trigonal Ca2PbSe3 (P-3m1, No. 164)
functional: OFR2
electron effective mass: 0.26 m_e

monoclinic SrNb2S6 (C2/m, No. 12)
functional: r2SCAN
electron effective mass: 0.98 m_e

RbCl2F (P4/mmm)
functional: LDA
electron effective mass: 0.43 m_e

rhombohedral Ra2AsI (R-3m, No. 166)
functional: HLE17
electron effective mass: 0.57 m_e

tetragonal YGaP2 (P-4m2, No. 115)
functional: GLLB-SC
electron effective mass: 0.40 m_e

monoclinic As4Se4I3Br (Cm, No. 8)
functional: HSE06+D3(BJ)
electron effective mass: 0.22 m_e

Ba2ZrPbO6 (I4/m)
functional: PBEsol
electron effective mass: 0.37 m_e

orthorhombic MgPb2S2Se (Immm, No. 71)
functional: mBEEF
electron effective mass: 0.27 m_e

orthorhombic Ga2Al2N3P (Cmm2, No. 35)
functional: MS0
electron effective mass: 0.25 m_e

cubic Cs2HgSe (Fm-3m, No. 225)
functional: mTASK
electron effective mass: 0.42 m_e

rhombohedral lithium indate (LiInO2) (R-3m, No. 166)
functional: r2SCAN
electron effective mass: 0.36 m_e

Sn3S5Se (Cm)
functional: TASK
remark: doubtful
electron effective mass: 0.46 m_e

orthorhombic AuS2Br (C2221, No. 20)
functional: r²SCAN+D3(BJ)
electron effective mass: 0.38 m_e

rhombohedral CuNbO3 (R-3, No. 148)
functional: PBEsol
remark: doubtful
electron effective mass: 2.17 m_e

tetragonal Fr2CsBiH2F4 (I4/mmm, No. 139)
functional: HSE06
electron effective mass: 1.01 m_e

GaGeP (P3m1)
functional: LDA
electron effective mass: 0.16 m_e

tetragonal lithium aluminum disulfide (LiAlS2) (I-42d, No. 122)
functional: r2SCAN
electron effective mass: 0.43 m_e

hexagonal NaBeP (P-6m2, No. 187)
functional: TASK
remark: doubtful
electron effective mass: 0.70 m_e

cubic RbBaHgBi (F-43m, No. 216)
functional: PBEsol
electron effective mass: 0.16 m_e

CsGaAsH (P3m1)
functional: PBEsol
electron effective mass: 0.08 m_e

tetragonal BaSrCl4 (P4/nmm, No. 129), (2,2) superlattice
functional: LDA
electron effective mass: 0.37 m_e

trigonal Ba2BO3Cl (P-3m1, No. 164)
functional: PBEsol
electron effective mass: 0.53 m_e

rhombohedral Pb7S2Se2Te3 (R-3m, No. 166)
functional: LDA
remark: doubtful
electron effective mass: 0.13 m_e

monoclinic calcium pyrovanadate (Ca2V2O7) (C2/m, No. 12)
functional: PBEsol
remark: doubtful
electron effective mass: 1.93 m_e

Cu2InAlSe4 (I-42m)
functional: r2SCAN
electron effective mass: 0.09 m_e

monoclinic magnesium metagermanate (MgGeO3) (P21/m, No. 11)
functional: mBJ
electron effective mass: 0.50 m_e

Cs2KInI4 (P2/m)
functional: PBEsol
electron effective mass: 0.51 m_e

tetragonal Hf2Pt2TlSb (I-42d, No. 122)
functional: PBEsol
remark: doubtful
electron effective mass: 0.70 m_e

BaSrCa2O2Te2 (P3m1)
functional: PBEsol
electron effective mass: 0.34 m_e

monoclinic ScInAl2N4 (C2/m, No. 12)
functional: HISS
electron effective mass: 0.54 m_e

rhombohedral KInS2 (R3m, No. 160)
functional: LDA
remark: doubtful
electron effective mass: 0.21 m_e

tetragonal Sr2In2O5 (P4/mmm, No. 123)
functional: SCAN+rVV10
electron effective mass: 0.22 m_e